* Al3As2Sb in C2221: PBEsol formation energy -0.31 eV per atom
* NbTaTiC3 in I4mm: PBE (remark: doubtful: it includes the strain energy of another functional's geometry) formation energy -0.73 eV per atom
* SnAg2Mn in Fm-3m: PBE formation energy 0.16 eV per atom
* CoFe in P21/m: optB88-vdW (remark: doubtful: it includes the strain energy of another functional's geometry) formation energy 0.02 eV per atom